{"compound": "Ba2CdPaS5", "space_group": "Cmc21", "method": "r2SCAN+rVV10", "nearest neighbours (Cd–S) [Å]": 2.45, "nearest neighbours (Pa–S) [Å]": 2.68, "nearest neighbours (Ba–S) [Å]": 3.08}
{"compound": "MgRhPtIn", "space_group": "F-43m, #216", "method": "r2SCAN", "states at Fermi level with spin-orbit coupling [per eV per atom]": 0.61}
{"compound": "Na3PaI2Cl6", "space_group": "C2/m, #12", "method": "r2SCAN+rVV10", "distance to the next valence band [eV]": 0.00}
{"compound": "MgGaSn4", "space_group": "P21/c, #14", "method": "r2SCAN", "states at the Fermi level per eV per atom of its element (Ga 4s)": 0.11, "states at the Fermi level per eV per atom of its element (Ga 4p)": 0.32, "states at the Fermi level per eV per atom of its element (Sn 5s)": 0.074, "states at the Fermi level per eV per atom of its element (Sn 5p)": 0.41}
{"compound": "Rb2TiCl4F2", "space_group": "C2/m, #12", "method": "r2SCAN+rVV10", "hole mass (at 2° from the normal to the ab plane) [m_e]": 1.2, "hole mass (along b) [m_e]": 1.3, "hole mass (at 2° from a) [m_e]": 20}
{"compound": "YMgCuAu", "space_group": "F-43m, #216", "method": "r2SCAN", "states at the Fermi level [per eV per atom]": 0.55}
{"compound": "TaNb2As", "space_group": "I-4, #82", "method": "r2SCAN", "resistivity times mean free path along worst axis [×10⁻¹⁶ Ω m²]": 39.3}
{"compound": "RbVOF3", "space_group": "Pbam", "method": "r2SCAN+U", "mean Bader charge (Rb) [e]": 0.92, "mean Bader charge (V) [e]": 2.24, "mean Bader charge (O) [e]": -0.88, "mean Bader charge (F) [e]": -0.76}